Simulation summary

a-(ZnO)₀.₈₇₆(Ga₂O₃)₀.₀₆₇(Al₂O₃)₀.₀₅₆ by r2SCAN+rVV10 (remark: a learned potential made the glass; this method failed its lab check; its conductivities tend to be low) -> Allen-Feldman thermal conductivity at 300 K 0.756 W/(m K), thermal diffusivity at 300 K 0.284 mm²/s
amorphous Zn38Sn33In29 oxide by r2SCAN+rVV10 (remark: a learned potential made the glass; this method failed its lab check; its conductivities tend to be low) -> Allen-Feldman thermal conductivity (600 K) 0.905 W/(m K)
a-Sb₈Se₉₂ by r2SCAN+rVV10 (remark: a learned potential made the glass; this method failed its lab check; its conductivities tend to be low) -> Allen-Feldman thermal conductivity (100 K) 0.121 W/(m K), Allen-Feldman thermal conductivity (150 K) 0.126 W/(m K), Allen-Feldman thermal conductivity (200 K) 0.129 W/(m K), Allen-Feldman thermal conductivity (250 K) 0.130 W/(m K), Allen-Feldman thermal conductivity (400 K) 0.131 W/(m K), Allen-Feldman thermal conductivity (500 K) 0.131 W/(m K)
a-(TiO₂)₀.₇₇₉(Ta₂O₅)₀.₁₆₃(PbO)₀.₀₅₈ by r2SCAN+rVV10 (remark: a learned potential made the glass) -> Cahill-Pohl minimum thermal conductivity at 300 K 0.96 W/(m K), Cahill-Pohl minimum thermal conductivity at high temperature 1.1 W/(m K), longitudinal speed of sound 4.92 km/s, transverse speed of sound 2.66 km/s
a-(SiO₂)₀.₇₁₈(Al₂O₃)₀.₁₉₂(P₂O₅)₀.₀₉ by r²SCAN (remark: a learned potential made the glass) -> static dielectric constant 4.414
amorphous Si94Ti6 oxynitride with 30% N by a learned potential -> density 2.575 g/cm³, number density 75.773 atoms/nm³, mean coordination of the cations 4.029
a-(HfO₂)₀.₇₅(Y₂O₃)₀.₂₁₂(Nb₂O₅)₀.₀₃₇ by r2SCAN+rVV10 (remark: a learned potential made the glass) -> density 7.84 g/cm³
a-In₁₀Ge₃₄Te₅₆ by r2SCAN+rVV10 (remark: a learned potential made the glass) -> density 5.569 g/cm³, Young's modulus 28.489 GPa, mean coordination 3.020, mean bond length 2.752 Å, formation energy -0.038 eV/atom
a-Ge₁₃Te₈₇ by r2SCAN+rVV10 (remark: a learned potential made the glass; this method failed its lab check; its conductivities tend to be low) -> Allen-Feldman thermal conductivity (100 K) 0.123 W/(m K), Allen-Feldman thermal conductivity (150 K) 0.127 W/(m K), Allen-Feldman thermal conductivity (200 K) 0.128 W/(m K), Allen-Feldman thermal conductivity (250 K) 0.129 W/(m K), Allen-Feldman thermal conductivity (400 K) 0.130 W/(m K), Allen-Feldman thermal conductivity (500 K) 0.130 W/(m K)
amorphous Fe77Si12Zr11 by r²SCAN (remark: a learned potential made the glass) -> harmonic heat capacity (500 K) 0.428 J/(g K), harmonic heat capacity (600 K) 0.432 J/(g K)
a-Si₁₆B₈C₅₇N₁₉ (at.%, 2.788 g/cc) by r2SCAN+rVV10 (remark: a learned potential made the glass; the alloy has partly unmixed) -> pressure 3.1 GPa
a-Hf₀.₆₄Sc₀.₂₈Zr₀.₀₈O₁.₃₀₇N₀.₃₆₉ by r2SCAN+rVV10 (remark: a learned potential made the glass) -> Cahill-Pohl minimum thermal conductivity at 300 K 0.97 W/(m K), Cahill-Pohl minimum thermal conductivity at high temperature 1.1 W/(m K), longitudinal speed of sound 5.22 km/s, transverse speed of sound 2.67 km/s
a-Ge₂₈Te₃₇Se₃₅ by r²SCAN (remark: a learned potential made the glass) -> static dielectric constant 13.675
a-Ge₁₇Te₄₅Se₃₈ by r2SCAN+rVV10 (remark: a learned potential made the glass; this method failed its lab check; its conductivities tend to be low) -> Allen-Feldman thermal conductivity (100 K) 0.115 W/(m K), Allen-Feldman thermal conductivity (150 K) 0.119 W/(m K), Allen-Feldman thermal conductivity (200 K) 0.121 W/(m K), Allen-Feldman thermal conductivity (250 K) 0.122 W/(m K), Allen-Feldman thermal conductivity (400 K) 0.123 W/(m K), Allen-Feldman thermal conductivity (500 K) 0.123 W/(m K)
amorphous Si61B26Ba7Ti6 oxide by r2SCAN with HSE06's shift (remark: a learned potential made the glass) -> calculated Tauc gap 5.190 eV, refractive index at 633 nm 1.528
a-(SiO₂)₀.₆₆₇(Al₂O₃)₀.₁₉₃(B₂O₃)₀.₁₄ by r2SCAN+rVV10 (remark: a learned potential made the glass; this method failed its lab check; its conductivities tend to be low) -> Allen-Feldman thermal conductivity at 300 K 0.800 W/(m K), thermal diffusivity at 300 K 0.455 mm²/s
a-(HfO₂)₀.₆₂₆(La₂O₃)₀.₂₂₇(TiO₂)₀.₁₄₇ by r2SCAN+rVV10 (remark: a learned potential made the glass) -> mean Born charge (Hf) 4.90 e, mean Born charge (La) 4.26 e, mean Born charge (O) -2.54 e, mean Born charge (Ti) 4.38 e
a-In₁₂Ge₁₇Se₇₁ by r²SCAN (remark: a learned potential made the glass) -> static dielectric constant 11.242
a-(SiO₂)₀.₆₇₅(La₂O₃)₀.₂₂₅(B₂O₃)₀.₀₉₉ by r2SCAN+rVV10 (remark: a learned potential made the glass; this method failed its lab check; its conductivities tend to be low) -> Allen-Feldman thermal conductivity at 300 K 0.618 W/(m K), thermal diffusivity at 300 K 0.314 mm²/s
a-(HfO₂)₀.₄₉₂(SiO₂)₀.₃₉₁(Al₂O₃)₀.₁₁₇ by r2SCAN+rVV10 (remark: a learned potential made the glass; this method failed its lab check; its conductivities tend to be low) -> Allen-Feldman thermal conductivity at 300 K 0.694 W/(m K), thermal diffusivity at 300 K 0.315 mm²/s
a-As₄₃S₅₇ by r2SCAN+rVV10 (remark: a learned potential made the glass; this method failed its lab check; its conductivities tend to be low) -> Allen-Feldman thermal conductivity (600 K) 0.193 W/(m K)
a-Si₀.₇Al₀.₂₄B₀.₀₆O₀.₄₄₂N₀.₉₃₉ by r2SCAN+rVV10 (remark: a learned potential made the glass) -> mean Born charge (Al) 2.79 e, mean Born charge (B) 2.11 e, mean Born charge (N) -2.32 e, mean Born charge (O) -2.01 e, mean Born charge (Si) 3.25 e
amorphous Si69Zr16Al15 oxide by r2SCAN+rVV10 (remark: a learned potential made the glass) -> density 2.84 g/cm³
glassy In0.59Sn0.24Si0.17O1.705 by r2SCAN with HSE06's shift (remark: a learned potential made the glass) -> refractive index at 633 nm 1.997